[PBEsol+D3(BJ)-ATM+SOC] InAl2NAs2, (11-20) film, about 8 Å thick (on the ordered crystal's own axes), with Sb for the outermost As: electron affinity = 4.2 eV
[BEEF-vdW] ScNiAlN (P4/nmm): density of states within about 0.2 eV of the Fermi level = 0.410 states/eV per atom